DFT results

According to HSE06, PdBaAs<sub>2</sub> (space group Cmcm, no. 63) has a density of states N(E) averaged over approximately E<sub>F</sub> ± 0.2 eV of 0.267 states/eV per atom. According to r2SCAN, Ir<sub>3</sub>Ti<sub>2</sub>Mg (space group P4/mmm, no. 123) has a density of states N(E) averaged over approximately E<sub>F</sub> ± 0.2 eV of 0.521 states/eV per atom. At the r2SCAN+SOC level, B2 ruthenium aluminide (-1.2% strain applied along the [001] axis) shows a density of states N(E) averaged over approximately E<sub>F</sub> ± 0.2 eV of 0.743 states/eV per atom, an average v<sub>F</sub> of 5.778 10⁵ m/s, an intraband plasma frequency ω<sub>p</sub> (isotropic average) of 7.927 eV, a Drude plasma frequency for light polarized in the basal plane of 7.911 eV, an ω<sub>p</sub> ∥ c of 7.957 eV and an orientation-averaged ρλ product of 5.663 10⁻¹⁶ Ω m². At the r2SCAN level, Au2Ge2BiSb (space group Pm) (+1% uniaxial strain along [001]) shows a density of states N(E) averaged over approximately E<sub>F</sub> ± 0.2 eV of 0.436 states/eV per atom. According to PBEsol, CoIrYSi<sub>2</sub> (space group I-4m2, no. 119) (constrained to the CaIrCoSi<sub>2</sub> lattice) has a density of states N(E) averaged over approximately E<sub>F</sub> ± 0.2 eV of 0.429 states/eV per atom, an intraband plasma frequency ω<sub>p</sub> (isotropic average) of 4.028 eV, a Drude plasma frequency for light polarized in the basal plane of 3.426 eV, an ω<sub>p</sub> ∥ c of 5.020 eV, an orientation-averaged ρλ product of 15.79 10⁻¹⁶ Ω m² and a basal-plane resistivity scaling figure of merit (ρ<sub>0λ</sub>) of 19.65 10⁻¹⁶ Ω m². At the OFR2 level, MgTiCuZn (space group F-43m) (+3% biaxial strain in the (110) plane) shows a density of states N(E) averaged over approximately E<sub>F</sub> ± 0.2 eV of 0.534 states/eV per atom and an average v<sub>F</sub> of 4.125 10⁵ m/s. According to WC, Sr2PdCu (space group R3m) has a density of states N(E) averaged over approximately E<sub>F</sub> ± 0.2 eV of 0.576 states/eV per atom and an average v<sub>F</sub> of 5.218 10⁵ m/s. According to LDA, YCuZn (space group Cmcm) has a density of states N(E) averaged over approximately E<sub>F</sub> ± 0.2 eV of 0.653 states/eV per atom. At the PBEsol level, In<sub>4</sub>Rh<sub>3</sub> (space group R-3m, no. 166) shows a density of states N(E) averaged over approximately E<sub>F</sub> ± 0.2 eV of 0.502 states/eV per atom, a shear modulus (VRH average) of 54.72 GPa, an isotropic Young's modulus in the Voigt–Reuss–Hill (VRH) scheme of 145.4 GPa, an elastic constant C<sub>11</sub> of 225.7 GPa, an elastic constant C<sub>12</sub> of 111.8 GPa and an elastic constant C<sub>13</sub> of 93.44 GPa. At the PBEsol level, Al<sub>5</sub>Hf (space group Cmmm, no. 65) (+2% strain applied along the [001] axis) shows a density of states N(E) averaged over approximately E<sub>F</sub> ± 0.2 eV of 0.544 states/eV per atom, a strain energy per atom of 1.678 meV atom⁻¹ and a uniaxial stress σ (positive in tension) of 1.752 GPa. According to r2SCAN, GeSi<sub>8</sub>C (space group R3m, no. 160) (under an applied pressure of 8 GPa) has a density of states N(E) averaged over approximately E<sub>F</sub> ± 0.2 eV of 0.062 states/eV per atom. At the r2SCAN level, Ti2CGe MAX phase (space group P63/mmc) shows a density of states N(E) averaged over approximately E<sub>F</sub> ± 0.2 eV of 0.386 states/eV per atom. At the TM level, CuPt<sub>2</sub>W (space group P4/mmm, no. 123) (biaxial ε<sub>∥</sub> = +0.75%, (100) plane) shows a density of states N(E) averaged over approximately E<sub>F</sub> ± 0.2 eV of 0.467 states/eV per atom, an average v<sub>F</sub> of 5.519 10⁵ m/s, a strain energy per atom of 1.678 meV atom⁻¹ and an average of the two in-plane principal stresses (tension taken as positive) of 3.399 GPa. At the AM05 level, CrB-type zirconium monosilicide (+2.4% strain applied along the [010] axis) shows a density of states N(E) averaged over approximately E<sub>F</sub> ± 0.2 eV of 0.284 states/eV per atom, an average v<sub>F</sub> of 5.188 10⁵ m/s, a strain energy per atom of 9.621 meV atom⁻¹ and a uniaxial stress σ (positive in tension) of 7.255 GPa. According to r2SCAN+SOC, ZnNaRb<sub>2</sub>F<sub>6</sub> (space group Fm-3m, no. 225) (remark: doubtful: the average over energy may be far from the value at the Fermi level itself, and can even change the other way) has a density of states N(E) averaged over approximately E<sub>F</sub> ± 0.2 eV of 0.857 states/eV per atom. According to r2SCAN+rVV10, MnGa (space group Cmcm) (+2.4% shear strain between [100] and [010]) has a density of states N(E) averaged over approximately E<sub>F</sub> ± 0.2 eV of 0.534 states/eV per atom, an average v<sub>F</sub> of 5.181 10⁵ m/s, a DOS spin polarization near E<sub>F</sub> of -46.12 %, a maximum site-projected spin moment of 3.513 μB, a strain energy per atom of 0.956 meV atom⁻¹ and a shear stress component of 0.873 GPa.